DFT results

At the PBEsol level, As2Bi2TiZr3 (P3m1, no. 156) shows a DOS near E_F (about ±0.2 eV) of 0.305 states/eV per atom, a VRH shear modulus G of 58.71 GPa, a Young's modulus (Voigt–Reuss–Hill average) of 149.3 GPa, a single-crystal elastic constant C11 of 157.6 GPa, a single-crystal elastic constant C12 of 75.63 GPa and a single-crystal elastic constant C13 of 86.86 GPa.
At the r2SCAN level, Ga6NbTi (P4/mmm, no. 123) (lattice fixed to that of TiNbAl6) shows a DOS near E_F (about ±0.2 eV) of 0.245 states/eV per atom.
According to SOGGA, cadmium diphosphide (CdP2) (P-3m1, no. 164) has a DOS near E_F (about ±0.2 eV) of 0.164 states/eV per atom and a Fermi velocity averaged over the Fermi surface of 6.010 10⁵ m/s.
At the PBEsol level, GeSiSn (P-3m1, no. 164) (+3% (0001) biaxial strain) shows a DOS near E_F (about ±0.2 eV) of 0.062 states/eV per atom, an energy difference ΔE with respect to the unstrained lattice of 18.47 meV per atom and an avg. in-plane stress (+ = tension) of 3.788 GPa.
According to r2SCAN, h-Al2Ti ((100)-plane biaxial strain: -3%, cell clamped out of plane) has a DOS near E_F (about ±0.2 eV) of 0.400 states/eV per atom, an energy difference ΔE with respect to the unstrained lattice of 26.90 meV per atom and an avg. in-plane stress (+ = tension) of -9.812 GPa.
According to r2SCAN+D4, Cu3AsSe4 (I-42m) (+3% shear strain between [110] and [001]) has a DOS near E_F (about ±0.2 eV) of 0.247 states/eV per atom, an energy difference ΔE with respect to the unstrained lattice of 2.196 meV per atom and a τ of 1.105 GPa.
At the PBEsol+SOC level, AgCdSn (I4mm) shows a DOS near E_F (about ±0.2 eV) of 0.383 states/eV per atom.
According to HSE06, PdPt3Zn4 (P4/mmm, no. 123) (lattice fixed to that of PdAu3Zn4) has a DOS near E_F (about ±0.2 eV) of 0.395 states/eV per atom.